TiTaRu₆ [P4/mmm] / HSE12 / density of states within about 0.4 eV of the Fermi level: 0.753 states/eV per atom
GeSiC₃ [R3̄m], Al(Si) defect, 1-in-8 replacement / HSE (remark: doubtful: it includes the strain energy of another functional's geometry) / substitution energy: 1.00 eV
Sc4AsBi3 [Cmmm] / GGA-PBEsol / volume: 24.5 Å³/atom
SrCaNb2O6 [I-42m], Bi substituting for Ca, 1 in 4 / AM05 (remark: doubtful: it includes the strain energy of another functional's geometry) / substitution energy: 5.59 eV
HfNb2WC3 [R3m] / r²SCAN / density of states within about 0.4 eV of the Fermi level: 0.336 states/eV per atom
VGeSb, (100) film, thickness t ≈ 7 Å (ordered-cell indices) / GGA-PBEsol / lattice constant a: 3.607 Å / lattice constant b: 7.804 Å / mean distance to the nearest neighbour: 2.607 Å / height between the outermost atoms: 5.559 Å
In2Ga3Sb5 [I-4m2], (100) surface, 6.7 Å film / GGA-PBEsol (remark: doubtful) / work function: 4.54 eV
Cu₂ZrSe₃ [P2₁/m] / mBEEF (remark: doubtful) / hole mass (harmonic mean over directions): 0.799 m_e
NiCu₇ [P2/m] / v2-sregTM / density of states within about 0.4 eV of the Fermi level: 0.438 states/eV per atom
SrCa₁₁ [P4/mmm], Ba(Ca) defect (site 3 of 5), 1-in-22 replacement / optB86b-vdW / density of states within about 0.4 eV of the Fermi level: 1.248 states/eV per atom
La₂ZnSi(010) slab [P2₁/m], slab thickness = 4.1 Å / GGA-PBEsol / surface energy: 1.01 J/m2
NiAl₃(001) slab [Pnma], slab thickness = 9.6 Å / GGA-PBEsol / work function: 4.27 eV
BaMgAsH [P4/nmm], Vac(H) (q = 0) defect, 32-atom supercell, referenced to the pure elements / MACE-MPA-0 (machine-learned potential) / formation energy: 0.84 eV
Cs₃Cl₂Br [P3̄m1], S(Br) defect, 1-in-4 replacement / DD-RSH-CAM (remark: doubtful) / calculated widest gap near the Fermi level: 4.164 eV
La₂NiCuGe₄ [C2], Ga(Ge) defect (site 2 of 4), 1-in-16 replacement / r²SCAN / lattice constant a: 4.343 Å / lattice constant b: 17.06 Å / lattice constant c: 4.256 Å / mean distance from the doped site to its 3 nearest neighbours: 2.481 Å / change in volume per atom: 0.094 %
SnAg₂InBi [P3m1] / HSE / calculated band gap: 0.00 eV